Calculated properties

Calculations on a Li-for-Ga substitution adjacent to an O vacancy in β-gallium sesquioxide (space group #12) (charge +2, spin 1, on the Ga site with 4 O at a mean 1.84 Å and the O site with 3 Ga at a mean 1.91 Å, about Cs symmetry, nucleus: Ga with 4 O at 1.83 to 1.87 Å, 3.31 Å from the atom with the most spin, mean of 2 alike) with hybrid DFT (HSE06) (remark: the isotropic part lacks core polarization) yield an isotropic hyperfine parameter a(⁶⁹Ga) of -9.60 MHz and a dipolar hyperfine coupling T(⁶⁹Ga) (A∥ = A_iso + 2T) of 0.28 MHz.
Calculations on the reaction O-H* + ZnEt2 → O-ZnEt* + C2H6 (first ligand exchange) on Ge(100)-(2×1), with one OH and one H on each dimer, and every OH on the same side of the row (1.28 nm² cell) with HSE06-D3(BJ)//r2SCAN+rVV10 (remark: r2SCAN+rVV10 missed its lab check on barriers) yield an activation barrier from the adsorbed state of 0.78 eV, an ETS − E(separated reactants) of -0.05 eV, a reverse activation barrier measured from the adsorbed final state of 1.54 eV and an overall energy barrier including desorption (largest rise from any state to a later one) of 0.78 eV.
Calculations on the gas-phase ligand exchange SiHCl3 + GeH4 → SiH2Cl2 + GeH3Cl with ωB97M-V//ωB97X-D3(BJ) (remark: not checked against measurements) yield a heat of reaction ΔH at 298 K of 29.3 kJ mol⁻¹, a ΔG_rxn (100 °C, 1 bar) of 22.1 kJ mol⁻¹, a ΔG_rxn (200 °C, 1 bar) of 20.1 kJ mol⁻¹, a ΔG_rxn (300 °C, 1 bar) of 18.3 kJ mol⁻¹ and a ΔG_rxn (400 °C, 1 bar) of 16.4 kJ mol⁻¹.
Calculations on the gas-phase dissociative ionization e⁻ + ScCl2(NEt2) → ScCl(NEt2)⁺ + Cl + 2 e⁻ with r2SCAN-D4//ωB97X-D3(BJ) (remark: not checked against measurements) yield a thermodynamic threshold energy at 0 K of 10.98 eV.
Calculations on tantalum(IV) carbide (space group #225) (tensile axis ∥ [111], all other σij = 0) with DFT-PBEsol yield a true tensile stress at 1% strain of 4.66 GPa, a true tensile stress at 2.5% strain of 11.6 GPa, a true tensile stress at 5% strain of 22.7 GPa, a true tensile stress at 7.5% strain of 32.8 GPa and a true tensile stress at 10% strain of 42.2 GPa.
Calculations on the band of the Hf-Cl stretch of Cl bonded to Hf (one mode per cell) at the reacting site after the step O-HfCl3* + H → O-HfCl2* + HCl (earlier: HfCl4 binds at O-H and loses Cl as HCl) on α-cristobalite SiO₂(101) surface with 4.9 single silanol groups per nm² (cell covering 1.6 square nanometres) with DFT-PBEsol (remark: the product may have lower forms) yield an average bond length for the stretching mode of 2.388 Å.
With r2SCAN+rVV10, we obtain for the band of the Hf-Cl stretch of Cl bonded to Hf (the lower in wavenumber of 2 such; one mode per cell) at the reacting site after the step N-H* + HfCl4 → N-HfCl3* + HCl on β-Si₃N₄(10-10) covered with NH₂ (4.5 nm⁻²) and NH (4.5 nm⁻²) (cell covering 1.3 square nanometres) (remark: the product may have lower forms; less sure, as it couples to atoms that were held) a relative contribution of the named vibration to the band of 60 %.
Calculations on GaSb (space group F-43m) (in uniaxial strain normal to (100), lateral lattice held) with DFT (r2SCAN) (remark: on a k-mesh that may miss the band edges) yield a calculated Eg at 33% strain in tension of 0.00 eV, a calculated Eg at 36% strain in tension of 0.00 eV, a calculated Eg at 39% strain in tension of 0.00 eV and a calculated Eg at 42% strain in tension of 0.00 eV.
With HSE06+rVV10 on r2SCAN+rVV10 geometries, we obtain for one Y atom on free-standing monolayer 1H-MoSe2 with O in place of one Se of the upper face (remark: the same calculation in r2SCAN+rVV10 missed its lab check) a binding strength at the deepest site, measured from the isolated atom (positive if bound) of 3.90 eV, a relative energy of the permeation transition state (reference: isolated atom) of -1.15 eV, a relative energy of the deepest site (zero: adatom on pristine sheet) of -1.82 eV and an energy at the through-sheet saddle point with respect to an adatom on the defect-free sheet of 0.93 eV.
With DD-r2SCAN, we obtain for an Ag-for-Zn substitution adjacent to a Zn vacancy in zinc blende ZnS (lowest formation energy configuration for each q) (remark: the pair may not be bound; not checked against measurements) a relaxation volume in charge state -3 with the Fermi level at the valence band maximum of 0.7 Å^3, a relaxation volume (charge state -3, electron reservoir at the CBM) of -28.9 Å^3, a lower bound over defect orientations of the formation energy change per unit tensile biaxial strain in the (001) plane, charge -3, Fermi level at VBM of -6 meV/%, a max. slope of formation energy vs. (001) biaxial tensile strain across orientational variants of the defect, q = -3, EF = VBM of 4 meV/%, a rate of change of the formation energy with uniaxial-stress tensile strain along [110], q = -3, Fermi energy at the valence band edge, lowest value over orientations of -6 meV/% and an upper limit over orientations of the formation energy vs. tensile strain slope, uniaxial stress along [110], charge -3, Fermi energy at the valence band edge of 3 meV/%.
Calculations on the reaction Bi (second layer) + Si (top layer) → Bi (top layer) + Si (second layer) (direct exchange between the top two layers; the two bonded atoms swap places directly, with no adatom or vacancy to help) on bare Si(001)-(2×1) surface, biaxial strain +1.5% (cell cross-section 2.44 nm² parallel to the surface) with RPBE//r2SCAN+rVV10 (remark: not checked against measurements; a bare dimer is flat rather than buckled in some state; on this stretched face a flat dimer may be lower) yield an activation energy from an intermediate of 0.74 eV and a reverse barrier of 1.79 eV.
With r2SCAN on HSE06 geometries, we obtain for F on O's site next to Zr on Hf's site in monoclinic HfO2 (space group P21/c) (charge 0, spin 1/2, on the O site with 3 Hf at a mean 2.08 Å, about C1 symmetry, nucleus: Hf with 7 O at 2.06 to 2.24 Å, 3.36 Å from the atom with the most spin) a ∫(ρ↑ − ρ↓) dV over the atom's Voronoi cell of 0.069 electrons.
Calculations on the ligand transfer F* + SiH2Cl2 → Cl* + SiH2FCl, which hands Cl to a top Li atom (originally bonded to 5 F) on LiF(100) (1.18 nm² cell) with transition-state theory on r2SCAN+rVV10 (remark: this method missed its lab check on barriers; a higher saddle may lie on the way; a lower path may exist; the saddle may be that of another motion) yield a log10(rate/s⁻¹) per free site, from the gas at 1 Torr and 150 °C of -8.1, a log10(rate/s⁻¹) per free site, from the gas at 1 Torr and 250 °C of -6.3, a log10(rate/s⁻¹) per free site, from the gas at 1 Torr and 350 °C of -5.0, a log10 k (k in s⁻¹) at 150 °C, starting from the adsorbed state of -0.4, a log10 k (k in s⁻¹) at 250 °C, starting from the adsorbed state of 2.0 and a log10 k (k in s⁻¹) at 350 °C, starting from the adsorbed state of 3.6.
Calculations on C on Ga's site near the interface of Al2O3 on GaN(0001) (3.3 Å into the GaN from interface 1, the Ga face, (0001), of GaN against Al2O3) with hybrid DFT (HSE06) (remark: one site in one model; one charge is only metastable; includes a wider rearrangement of the stack; involves a charge at which the stack's own anions bond to each other; an unsure charge correction; this method missed its lab check) yield a (+5/+4) charge transition level above the VBM of GaN of -0.22 eV.
Calculations on diffusion of the pair of substitutional Cl and a vacancy on Ti sites along the (131) twin boundary in C54 TiSi2 (a, b, c in order of increasing length) with DFT (r2SCAN) (remark: not checked against measurements; may depend on the cell's width; the defect's lowest form includes an antisite, and might come apart) yield an energy of the defect at the boundary minus that of the same defect in bulk TiSi₂ of -2.00 eV.
Calculations on the (41-52) twin–matrix interface in TaN (structure type WC) with PBEsol + Landauer transport (remark: the same calculation in r2SCAN missed its lab check on pure metals' clean boundaries; a lower structure may exist; sensitive to the cell, as the crystal has few channels) yield a resistance–area product (RA) of 60.9 fΩ m², a mean reflection coefficient for electrons of 72.8 % and a Landauer conductance per unit area of 0.01195 ×10¹⁵ S/m².
With LAK on r2SCAN geometries, we obtain for a Zn atom (bonded to 4 O at 1.95 to 2.10 Å) in amorphous Ga-Zn oxide (Ga:Zn = 5:1) (defect-free, quenched sample 7) (remark: such values missed their lab check; a learned potential made the glass; the sign means little, as η is near 1) a C_Q(⁶⁷Zn) of 18.0 MHz.
Calculations on the non-close-packed step running along [11-2] on the (111) surface of cobalt disilicide (fluorite-type, stepped (597) surface, no reconstruction, full Si-Co-Si terrace termination, terrace width = 13.2 Å, step height = 1 layer, minimum-energy edge (PBEsol, mid-range μ), CN_min = 5 (Si), Si excess = 1 per period vs bulk + terraces, values for Co with CN = 6 (r_cut = 2.76 Å)) with DFT-PBEsol yield a z − z_bulk (z along the outward normal of the vicinal surface) of -0.07 Å, an average bond length change relative to bulk of -1.6 % and an occupied d-band center relative to the Fermi level of -2.08 eV.
Calculations on an Al self-interstitial in Re₂Al (space group #139) with RPBE + transition-state theory with r2SCAN vibrations (remark: the same calculation in r2SCAN missed its lab check on diffusion in compounds; a lower path may exist) yield a log10 of the basal-plane defect diffusion coefficient in cm²/s at 300 °C of -3.5.
Calculations on Si–C bond cleavage in the SiC or SiCO cluster model Si(OH)₃-CH₂SiH₃ by HF in aqueous solution (dissociative route in 1 M etchant with 6 extra explicit solvent waters) with ωB97M-V/SMD//B3LYP-D4 (remark: this method missed its lab check; no saddle was found, so a constrained structure stands in for it) yield an electronic energy of the third transition state relative to the separated reactants (Si-F forms and 2 H transfers) of 85.4 kJ/mol.
Calculations on the reaction SnH2* → SnH* + H* (decomposition of an adsorbed fragment; the group's H moves to a surface Si atom that is two bonds from its site) bridging the two atoms of one dimer (Si and Si) on otherwise clean Si₀.₅Ge₀.₅(001)-(2×1) strained to the Si lattice constant (−2.0%) (cell cross-section 2.36 nm² parallel to the surface) with transition-state theory on rev-vdW-DF2//r2SCAN+rVV10 (remark: r2SCAN+rVV10 missed its lab check on barriers; may be too high, as neighbouring dimers tilt alike at a saddle; may include a dimer's change of tilt; one random arrangement of the alloy) yield a common logarithm of the reaction rate constant over the barrier (s⁻¹) at T = 400 °C of 10.8, a common logarithm of the reaction rate constant over the barrier (s⁻¹) at T = 600 °C of 11.2, a common logarithm of the reaction rate constant over the barrier (s⁻¹) at T = 800 °C of 11.5 and a common logarithm of the reaction rate constant over the barrier (s⁻¹) at T = 1000 °C of 11.7.
With RPBE on r2SCAN geometries, we obtain for Au at an interstitial site in divanadium nitride (space group #162) (remark: not checked against measurements) an Au defect formation energy (reference: elemental bulk Au) of 5.95 eV.
With DD-PBE0 on HSE06 geometries, we obtain for a Zr-for-In substitution adjacent to an O self-interstitial in bixbyite diindium trioxide (charge 0, spin 1/2, on the In site with 6 O at a mean 2.19 Å, about C1 symmetry, nucleus: In with 6 O at 2.09 to 2.22 Å, 3.8 Å from the atom with the most spin) (remark: this charge is never the stable one; the isotropic part lacks core polarization) a ¹¹⁵In isotropic hyperfine constant of -41.1 MHz and an axial hyperfine parameter b for indium-115 (with A∥ = a + 2b) of 3.08 MHz.
Calculations on the reaction SnH3* + H* → SnH2* + H2(g) (elimination from an adsorbed fragment; the group's H leaves with the other site's H) at the two atoms of one dimer (Si-SnH3 and Si-H) on otherwise H-covered Si(001)-2×1 (2.36 nm² cell) with transition-state theory on rev-vdW-DF2//r2SCAN+rVV10 (remark: not checked against measurements; its electronic state is in doubt) yield a decadic logarithm of the unimolecular rate constant in s⁻¹ for barrier crossing at 400 °C of 0.3, a decadic logarithm of the unimolecular rate constant in s⁻¹ for barrier crossing at 600 °C of 3.5, a decadic logarithm of the unimolecular rate constant in s⁻¹ for barrier crossing at 800 °C of 5.6 and a decadic logarithm of the unimolecular rate constant in s⁻¹ for barrier crossing at 1000 °C of 7.0.